Simulation summary

Within DFT (r2SCAN), a (010) slab of monoclinic SrBiO3 is found to have a surface energy σ of 0.71 J/m2.
Within DFT (r2SCAN), Gd3AlO6 in Cmc21, no. 36 (remark: the magnetic order is undecided) is found to have a largest site-resolved magnetic moment of 6.86 μ_B, a μ_0M of 0.00 T and a lowest energy among non-FM spin configurations, referenced to FM of -4 meV per magnetic atom.
Within DFT (r2SCAN), AlSI in P21/c, no. 14 is found to have a net magnetic moment μ of 0.00 μB/atom.
Within DFT (r2SCAN), a (110) slab of CoBe3 in I4/mmm, no. 139 is found to have a workfunction of 4.92 eV.
Al2TeSe2 in I41md was studied in DFT (r2SCAN), where its volumetric mass density equals 3.90 g/cm3, its decomposition energy (negative if stable) equals -21 meV/atom and its cohesion energy equals 3.78 eV/atom.
InGaSeS in P-3m1 was studied in hybrid DFT (HSE06), where its enthalpy of formation equals -0.66 eV/atom.
LiMgSbO4 in Imma was studied in the RPA on formation and cohesion (on r2SCAN's orbitals), where its RPA cohesive energy equals 4.41 eV/atom and its random-phase-approximation (RPA) formation energy equals -2.21 eV/atom.
The (100) surface of Ca2Ga7Ge in P-4m2 was studied in DFT (r2SCAN), where its surface energy σ equals 0.62 J/m2.